When ZrCuP [P-6m2] is calculated with r2SCAN, the theoretical VBM–CBM gap is 0.00 eV.
We ran r2SCAN+rVV10 on RbCuScSe3 [P21/m] and found that its theoretical VBM–CBM gap is 0.00 eV.
We ran r2SCAN on RhZnIn [P-62m] and found that its theoretical VBM–CBM gap is 0.00 eV.
We ran HSE06 on Ca9Sn3N2 [P-3m1] and found that its theoretical VBM–CBM gap is 0.00 eV.
We ran GW (G0W0 from r2SCAN) on NaSc(BH4)4 [Cmcm] and found that its theoretical VBM–CBM gap is 8.58 eV.
When KTl3U2S6 [C2/m] is calculated with r2SCAN+rVV10, the theoretical VBM–CBM gap is 0.33 eV.
When ScIn(BO3)2 [R-3] is calculated with GW (G0W0 from r2SCAN), the theoretical VBM–CBM gap is 6.80 eV.
When C12H4O2S5 [P-1] is calculated with r2SCAN+rVV10, the theoretical VBM–CBM gap is 1.38 eV.
When Y3AuC [Pnma] is calculated with r2SCAN, the theoretical VBM–CBM gap is 0.00 eV.
When Fr2RbZrOF5 [I4mm] is calculated with r2SCAN, the theoretical VBM–CBM gap is 5.12 eV.
When Gd4OsCl4 [C2/c] is calculated with HSE06, the theoretical VBM–CBM gap is 1.11 eV.
We ran r2SCAN on YPt2Sn2 [P4/nmm] and found that its theoretical VBM–CBM gap is 0.00 eV.
When Gd2USe5 [Pnma] is calculated with HSE06, the theoretical VBM–CBM gap is 1.56 eV.
We ran r2SCAN on Ba2Cu3ZnGe4 [P-4m2] and found that its theoretical VBM–CBM gap is 0.00 eV.
When Ag2PbNpBr8 [P-1] is calculated with HSE06, the theoretical VBM–CBM gap is 1.79 eV.
We ran HSE06 on C9H10HoN3O9 [P-1] (remark: 4f levels left out) and found that its theoretical VBM–CBM gap is 4.26 eV.
We ran r2SCAN+rVV10 on As2Se [P-3m1] and found that its theoretical VBM–CBM gap is 0.00 eV.
When C12H15ClO3 [P-1] is calculated with HSE06, the theoretical VBM–CBM gap is 4.01 eV.
When La5InSi2 [I4/mcm] is calculated with r2SCAN, the theoretical VBM–CBM gap is 0.00 eV.
We ran HSE06 on Ca2MnGeO6 [P21/c] and found that its theoretical VBM–CBM gap is 2.64 eV.
We ran HSE06 on AgMg2SnSe4 [I-42m] and found that its theoretical VBM–CBM gap is 0.00 eV.
When BaScTe3 [C2/m] is calculated with HSE06, the theoretical VBM–CBM gap is 1.45 eV.
When CrNi3P4 [Pm] is calculated with HSE06, the theoretical VBM–CBM gap is 0.00 eV.
We ran r2SCAN+rVV10 on Rb3Li3Sb2 [R-3m] and found that its theoretical VBM–CBM gap is 1.46 eV.